Computed values

TiV5Sn2 [P-4m2]
functional: r²SCAN+SOC
D(E) averaged from about 0.4 eV below to about 0.4 eV above EF: 1.294 states/eV per atom

A15 Mo3Al, bismuth on the molybdenum site (Bi_Mo), doped with 16.7% bismuth
functional: r2SCAN
D(E) averaged from about 0.4 eV below to about 0.4 eV above EF: 0.738 states/eV per atom

BaRhAl6 [P4/mmm], thallium on the aluminum site (Tl_Al) (next to 5 Al), 1-in-24 replacement
functional: r2SCAN
D(E) averaged from about 0.4 eV below to about 0.4 eV above EF: 0.358 states/eV per atom

Ta5Te2, sheet
functional: HSE06
D(E) averaged from about 0.4 eV below to about 0.4 eV above EF: 0.475 states/eV per atom

ZrNbBi [Fmmm]
functional: BEEF-vdW
D(E) averaged from about 0.4 eV below to about 0.4 eV above EF: 0.605 states/eV per atom

Nb9SeS8 [R3m], pair in the far arrangement
functional: WC
D(E) averaged from about 0.4 eV below to about 0.4 eV above EF: 0.622 states/eV per atom

Zr5AlSn3 [P6_3/mcm], neutral vacancy on the zirconium sublattice (V_Zr) (7-fold site), supercell of 36 atoms
functional: PBEsol
D(E) averaged from about 0.4 eV below to about 0.4 eV above EF: 0.701 states/eV per atom

Sc2AuGa3 [P3m1], neutral vacancy on the gold sublattice (V_Au), supercell of 36 atoms
functional: r²SCAN+SOC
D(E) averaged from about 0.4 eV below to about 0.4 eV above EF: 0.349 states/eV per atom

Ag7CuAu [Cm]
functional: r2SCAN
D(E) averaged from about 0.4 eV below to about 0.4 eV above EF: 0.254 states/eV per atom
ΔE_mix vs. C2/m Ag7Cu2 and C2/m Ag7Au2: 0.418 meV per atom

La2Ag3Zn4In [P-4m2], neutral lanthanum-on-silver antisite defect (La_Ag) (4-fold site), supercell of 30 atoms
functional: r2SCAN
D(E) averaged from about 0.4 eV below to about 0.4 eV above EF: 0.633 states/eV per atom

CdSiAs2 [P-4m2], boron on the silicon site (B_Si), 1-in-8 replacement
functional: SOGGA
D(E) averaged from about 0.4 eV below to about 0.4 eV above EF: 0.244 states/eV per atom

ScZr4Ni5Sn5 [R3m]
functional: SOGGA11
D(E) averaged from about 0.4 eV below to about 0.4 eV above EF: 0.548 states/eV per atom

Pt3Bi2Se2 [I2_13], tellurium on the selenium site (Te_Se), 1-in-8 replacement
functional: HISS
D(E) averaged from about 0.4 eV below to about 0.4 eV above EF: 0.188 states/eV per atom

Co2Pd3Ni3 [Cm], platinum on the palladium site (Pt_Pd) (next to 2 Co, 5 Ni and 5 Pd), 1-in-9 replacement
functional: r²SCAN+rVV10
D(E) averaged from about 0.4 eV below to about 0.4 eV above EF: 0.988 states/eV per atom
spin polarisation near the Fermi level: -70.76 %
net spin magnetization integrated over the cell: 21.89 Bohr magnetons
maximum site-projected spin moment: 2.163 Bohr magnetons

Sc6Zn6Sn2Si [C2/m]
functional: PBEsol
D(E) averaged from about 0.4 eV below to about 0.4 eV above EF: 0.703 states/eV per atom
ΔE_mix vs. Cmmm Sc2Zn2Sn and Cmmm Sc2Zn2Si: 10.91 meV per atom

ordered Mg0.5Zn0.125Hg0.375F [R-3m]
functional: r²SCAN+SOC
D(E) averaged from about 0.4 eV below to about 0.4 eV above EF: 0.097 states/eV per atom